{"formula": "β-trisilicon tetranitride", "sg": "P6_3/m", "case": "iridium in an interstitial position (Ir_i), charge +2, spin 1/2, about Ci symmetry, nucleus: N with 3 Si at 1.75 to 1.76 Å and 1 Ir at 2.53 Å, 2.53 Å from the atom with the most spin, mean of 2 alike", "xc": "PBEsol on HSE06 geometries", "isotropic ¹⁴N hfcc [MHz]": 18.3, "¹⁴N anisotropic hyperfine constant b (A∥ = a + 2b) [MHz]": 6.91, "CQ(¹⁴N) [MHz]": -0.94, "site spin magnetisation (Voronoi-cell integration) [electrons]": 0.134}
{"formula": "AlN (aluminium nitride)", "case": "scandium–vacancy complex (Sc_Al–V_Al), charge -2, spin 1/2, about C1 symmetry, nucleus: N with 4 Al at 1.88 to 1.90 Å, 2.89 Å from the atom with the most spin", "xc": "DD-PBE0 on HSE06 geometries", "isotropic ¹⁴N hfcc [MHz]": 3.97, "¹⁴N anisotropic hyperfine constant b (A∥ = a + 2b) [MHz]": 1.91, "CQ(¹⁴N) [MHz]": 0.05, "site spin magnetisation (Voronoi-cell integration) [electrons]": 0.032}
{"formula": "GaN (gallium(III) nitride)", "case": "indium–manganese complex (In_Ga–Mn_Ga), charge +2, spin 1, about C1 symmetry, nucleus: N with 1 Mn at 1.82 Å and 3 Ga at 2.04 Å, 1.82 Å from the atom with the most spin, mean of 2 alike", "xc": "r2SCAN on HSE06 geometries", "remark": "in a test radical the isotropic part was over 25% off the all-electron value", "isotropic ¹⁴N hfcc [MHz]": -1.21, "¹⁴N anisotropic hyperfine constant b (A∥ = a + 2b) [MHz]": -1.64}
{"formula": "zinc-blende boron nitride", "case": "chromium-on-boron substitution (Cr_B), charge -2, spin 5/2, about Td symmetry, nucleus: N with 3 B at 1.48 Å and 1 Cr at 1.88 Å, 1.88 Å from the atom with the most spin, mean of 4 alike", "xc": "DD-PBE0 on HSE06 geometries", "isotropic ¹⁴N hfcc [MHz]": -2.21, "¹⁴N anisotropic hyperfine constant b (A∥ = a + 2b) [MHz]": 0.26, "CQ(¹⁴N) [MHz]": -2.99, "site spin magnetisation (Voronoi-cell integration) [electrons]": 0.074}